Calculations on Nb7Ir22Zn7(001) surface (C2/m) (slab: large) with r²SCAN yield an adsorption energy of H by r2SCAN of 0.02 eV.
With r²SCAN, we obtain for the (001) surface of Ti2MnCu2Cd2 (I4/mmm) (slab: large) an adsorption energy of H by r2SCAN of 0.28 eV.
Calculations on a (10-10)-oriented surface of niggliite (PtSn) with r²SCAN yield an adsorption energy of H by r2SCAN of -0.23 eV.
Calculations on Ni2Ga2Ge (P-3m1) (slab: large) with r²SCAN yield an adsorption energy of H by r2SCAN of -0.16 eV, an adsorption energy of CO by r2SCAN of -1.18 eV and an adsorption energy of H less that of CO by r2SCAN of 1.02 eV.